Calculated properties

HSE06 on r²SCAN geometries run on H/Si0.5Ge0.5(100)-(2×1) at a coverage of 1 H per dimer atom, recoil ejection of SiH from the surface, kick 50° from the outward normal at a random open azimuth to the group SiH as a whole, which has 3 Si-Ge bonds to the surface and whose Si lies 1.47 Å below the highest atom, 1.22 nm² cell at 0 K (remark: not checked against measurements) finished: rigid separation energy of neutral SiH from the surface (no atoms relaxed) = 6.60 eV
PBEsol ΔSCF on r²SCAN+rVV10 geometries run on W(110) (clean surface), O atom (bonded to C and Si, and to 2 W of the surface) of intact adsorbed Si(OEt)4, adsorbed at a surface density of 0.88 × 10¹⁴ per cm² (remark: its lab check passed, but had no case like this; partly dissociated, with a bond stretched by over 18%; at best metastable, as a reacted form is lower) finished: O 1s BE (vs. E_F, one-point calibration to experiment) = 532.37 eV
r²SCAN+rVV10 run on hydroxylated (101) face of α-cristobalite SiO2 with 4.9 OH nm⁻² present as single silanols, band of the antisymmetric C-H stretch of CH3 bonded to Hf (2 modes per cell) at the reacting site after the step O-H* + HfCp2Me2 → O-Hf(C5H5)2Me* + CH4, 1.6 nm² per periodic cell (remark: such values missed their lab check in r2SCAN+rVV10; the product may have lower forms) finished: intensity-weighted centroid of the harmonic frequencies = 3071 1/cm, 0→1 transition wavenumber (Morse oscillator estimate) = 2941 1/cm, harmonic band position after H → D exchange = 2271 1/cm
r²SCAN-D4/SMD//B3LYP-D4 with no outer waters run on the aqueous conversion of [Ti(C6H4O2)(OH)(H2O)4]⁺ (pentagonal bipyramidal, singlet, ligand bound by 2 phenolic O) to [Ti(C6H5O2)(OH)2(H2O)3]⁺ (octahedral, singlet, ligand bound by 1 phenolic O, protonated at phenolic O), balanced by liquid water; ligand, in any protonation state: catecholate (remark: not checked against measurements) finished: ΔG⦵ at 25 °C = -2.6 kJ/mol
HSE06 on r²SCAN geometries run on In-Ga-O in the amorphous phase (In:Ga at. ratio 3:1), O atom (bonded to 2 In and 1 Ga; 3.07 Å from the defect) at interstitial H (charge -1; as H on metal; nearest metals Ga at 1.6 Å, Ga at 2.9 Å, In at 2.9 Å, In at 3.0 Å and Ga at 3.2 Å) (remark: such values missed their lab check; a learned potential made the glass; usually not the lowest form at this charge) finished: ¹⁷O NMR quadrupolar coupling parameter C_Q = 5.60 MHz
ωB97X-D3(BJ) run on gaseous W(CO)5(PMe3)⁺, doublet, cation of: pentacarbonyl(trimethylphosphine)tungsten finished: maximum bond angle θ(C-W-P) = 174 degrees
HSE06 on r²SCAN geometries run on amorphous In-Ga-Zn oxide (In:Ga:Zn = 1:1:4), Zn atom (bonded to 4 O; 3.79 Å from the defect) at an O vacancy holding one H (charge -1; as H on metal; the missing O was bonded to 1 In and 2 Zn; nearest metals Zn at 1.6 Å, Zn at 1.8 Å, In at 1.8 Å, In at 2.8 Å and Zn at 2.8 Å) (remark: such values missed their lab check; a learned potential made the glass; metals trap two of the electrons, and in HSE06 such forms are almost never as stable as charge +1) finished: ⁶⁷Zn quadrupolar coupling constant C_Q = 25.4 MHz
harmonic transition-state theory on RPBE//rev-vdW-DF2 run on bond-breaking step that turns adsorbed HCHO into adsorbed CH2 plus oxygen adatom on Al/Ru-terminated RuAl(110) finished: log10 of the rate constant of the forward reaction in s⁻¹ at 200 °C = 5.5, log10 of the rate constant of the forward reaction in s⁻¹ at 300 °C = 6.9, log10 of the rate constant of the forward reaction in s⁻¹ at 400 °C = 7.8, log10(k_rev/s⁻¹) at 300 °C, per site at unit coverages = 0.5, log10 of the reaction probability per gas-surface collision at 300 °C = -2.8